Simulation summary

At the GGA-PBE level, InGaN<sub>2</sub> [P-4m2] shows a cell length a of 3.380 Å, a cell length c of 4.843 Å, a density of 6.380 g/cm3, an average nearest-neighbor distance of 2.041 Å, a distance from gallium to the closest atom in its first coordination shell of 1.999 Å and a longest Ga bond length in the first coordination shell of 1.999 Å.